Simulation summary

## CaKAt₃ (No. 194)
r²SCAN+D3(BJ)-ATM results
average volume per atom: 47.8 Å³/atom

## AuTi₄C₂S (No. 187)
PBEsol results
average volume per atom: 12.8 Å³/atom

## ScCsS₂ (No. 166)
PET-OMat-S (machine-learned potential) results
average volume per atom: 26.3 Å³/atom

## ZrBaN₂ (No. 129), external pressure of 12 GPa
PET-OMat-S (machine-learned potential) results
average volume per atom: 16.9 Å³/atom

## ordered Ta₀.₂₅Nb₀.₇₅B (No. 8)
PBEsol results
average volume per atom: 11.2 Å³/atom

## InPd₅ (No. 189)
HSE06 results
average volume per atom: 15.7 Å³/atom

## Cu₂Ta₂Si₂AsP (No. 99)
PET-OMat-S (machine-learned potential) results
average volume per atom: 14.7 Å³/atom

## CSi₂ (No. 44)
GFN1-xTB (tight binding) results
average volume per atom: 14.3 Å³/atom